Simulation summary

Crystal & Method & Bond dissociation enthalpy at 298 K [kJ/mol] \\
\hline
gas-phase reaction MoMe5 → MoMe4 + Me & r2SCAN-D4//PBE0-D3(BJ) & 118.3 \\